formula, space group, system, theory, result, experiment
Bi4GeTe7, "P-3m1, trigonal", -, r2SCAN+rVV10, D_calc 7.44 g/cm3; energy relative to the most stable decomposition products 11 meV per atom; E_coh per atom 2.87 eV per atom, "density = 7.638 g/cm³ (trigonal, calculated from lattice parameters)"
Ti3GeN, "Cmcm, orthorhombic", -, r²SCAN, D_calc 5.72 g/cm3; energy relative to the most stable decomposition products -36 meV per atom; E_coh per atom 5.81 eV per atom; DOS(EF) 0.47 per eV per atom, -
Ho2MgFe3, R-3m, -, r²SCAN, D_calc 7.99 g/cm3; energy relative to the most stable decomposition products 176 meV per atom; DOS(EF) 0.55 per eV per atom, -
ordered MoAs1.5P0.5, "Cm, monoclinic", -, PBEsol, D_calc 7.78 g/cm3; energy relative to the most stable decomposition products 22 meV per atom; DOS(EF) 0.28 per eV per atom, -
AgCuZnSiTe4, "I-4, tetragonal", -, r²SCAN, D_calc 5.72 g/cm3; energy relative to the most stable decomposition products 0 meV per atom; E_coh per atom 2.98 eV per atom, -
CrP, "Pnma, orthorhombic", -, r²SCAN, D_calc 4.94 g/cm3; energy relative to the most stable decomposition products -106 meV per atom; E_coh per atom 4.01 eV per atom; DOS(EF) 0.21 per eV per atom, density = 5.49 g/cm³ (X-ray)
orthorhombic BaZn2As2, -, -, r²SCAN, D_calc 5.99 g/cm3; energy relative to the most stable decomposition products -113 meV per atom; E_coh per atom 2.98 eV per atom, -
YPtGe, "Pnma, orthorhombic", -, r²SCAN, D_calc 10.19 g/cm3; energy relative to the most stable decomposition products -82 meV per atom; E_coh per atom 5.79 eV per atom; DOS(EF) 0.39 per eV per atom, -
KCu3Te2, "C2/m, monoclinic", -, r2SCAN+rVV10, D_calc 5.90 g/cm3; energy relative to the most stable decomposition products 25 meV per atom; E_coh per atom 3.44 eV per atom, -
V2MoRu, "Fm-3m, cubic", -, r²SCAN, D_calc 9.02 g/cm3; energy relative to the most stable decomposition products -25 meV per atom; E_coh per atom 5.63 eV per atom; DOS(EF) 0.34 per eV per atom, -
wolframite-type ScNbO4, "P2/c, monoclinic", -, r2SCAN+rVV10, D_calc 4.84 g/cm3; energy relative to the most stable decomposition products -54 meV per atom; E_coh per atom 7.12 eV per atom, -
ordered ZrGe0.5Si1.5, "C222_1, orthorhombic", -, r²SCAN, D_calc 5.54 g/cm3; energy relative to the most stable decomposition products 135 meV per atom; E_coh per atom 5.40 eV per atom; DOS(EF) 0.32 per eV per atom, -
Sc3Pt2, "P4/mbm, tetragonal", -, r2SCAN+rVV10, D_calc 8.97 g/cm3; energy relative to the most stable decomposition products 53 meV per atom; E_coh per atom 6.06 eV per atom; DOS(EF) 0.60 per eV per atom, -
Nd6TbSe8, "Fm-3m, cubic", -, r²SCAN, D_calc 6.54 g/cm3; energy relative to the most stable decomposition products -4 meV per atom; DOS(EF) 0.38 per eV per atom, -
Cd5Te4Se, R3m, -, r2SCAN+rVV10, D_calc 5.74 g/cm3; energy relative to the most stable decomposition products 11 meV per atom; E_coh per atom 2.48 eV per atom, -
Ta2VO6, "P4_2/mnm, tetragonal", -, r²SCAN, D_calc 8.15 g/cm3; energy relative to the most stable decomposition products -46 meV per atom; E_coh per atom 7.15 eV per atom, -
TaMn, Pm-3m, -, r²SCAN, D_calc 13.87 g/cm3; energy relative to the most stable decomposition products -50 meV per atom; E_coh per atom 5.72 eV per atom; DOS(EF) 0.22 per eV per atom, -
Ir4Si5, "P2_1/m, monoclinic", -, r²SCAN, D_calc 11.58 g/cm3; energy relative to the most stable decomposition products -4 meV per atom; E_coh per atom 6.48 eV per atom; DOS(EF) 0.14 per eV per atom, -
TaGa, "P4/mmm, tetragonal", -, r²SCAN, D_calc 12.78 g/cm3; energy relative to the most stable decomposition products 169 meV per atom; E_coh per atom 5.55 eV per atom; DOS(EF) 0.40 per eV per atom, -
Ni3ZnSi2, "P1, triclinic", -, r²SCAN, D_calc 7.30 g/cm3; energy relative to the most stable decomposition products 16 meV per atom; E_coh per atom 4.56 eV per atom; DOS(EF) 0.32 per eV per atom, -
K5Te3, "I4/m, tetragonal", -, r2SCAN+rVV10, D_calc 3.24 g/cm3; energy relative to the most stable decomposition products -20 meV per atom; E_coh per atom 2.69 eV per atom, -
ZnGaAsS, "R3m, rhombohedral", -, r²SCAN, D_calc 4.72 g/cm3; energy relative to the most stable decomposition products 41 meV per atom; E_coh per atom 3.20 eV per atom, -
Ba5Mg4Zn4, "I4/m, tetragonal", -, r²SCAN, D_calc 4.11 g/cm3; energy relative to the most stable decomposition products 30 meV per atom; E_coh per atom 1.89 eV per atom; DOS(EF) 0.77 per eV per atom, -
NbIBr3, "Immm, orthorhombic", -, r2SCAN+rVV10, D_calc 4.91 g/cm3; energy relative to the most stable decomposition products 4 meV per atom; E_coh per atom 3.45 eV per atom, -
Mn4O7, "P-1, triclinic", -, r²SCAN, D_calc 5.03 g/cm3; energy relative to the most stable decomposition products 16 meV per atom; E_coh per atom 5.01 eV per atom, -
Cu2CdSn3S8, R-3m, no spin, r²SCAN, D_calc 4.61 g/cm3; E_coh per atom 3.52 eV per atom, -
Ca(N3)2, "Fddd, orthorhombic", -, r²SCAN, D_calc 2.24 g/cm3; energy relative to the most stable decomposition products 86 meV per atom; E_coh per atom 4.60 eV per atom, density = 2.2 g/cm³
BaHgIn, "Imm2, orthorhombic", -, r2SCAN+rVV10, D_calc 8.00 g/cm3; energy relative to the most stable decomposition products -7 meV per atom; E_coh per atom 2.50 eV per atom; DOS(EF) 0.44 per eV per atom, -
Nb4GeC2, "Cmcm, orthorhombic", -, r²SCAN, D_calc 7.98 g/cm3; energy relative to the most stable decomposition products 52 meV per atom; E_coh per atom 7.01 eV per atom; DOS(EF) 0.37 per eV per atom, -
Ba4Zn3Ga5, "P-6m2, hexagonal", -, r²SCAN, D_calc 5.28 g/cm3; energy relative to the most stable decomposition products 30 meV per atom; E_coh per atom 2.66 eV per atom; DOS(EF) 0.53 per eV per atom, -
LiGaGe, "P6_3mc, hexagonal", -, r2SCAN+rVV10, D_calc 4.90 g/cm3; energy relative to the most stable decomposition products 6 meV per atom; E_coh per atom 3.22 eV per atom; DOS(EF) 0.01 per eV per atom, "density = 4.84 g/cm³ (hexagonal, from lattice constants)"
ScAl3N4, Cm, -, r²SCAN, D_calc 3.33 g/cm3; energy relative to the most stable decomposition products 157 meV per atom; E_coh per atom 5.86 eV per atom, -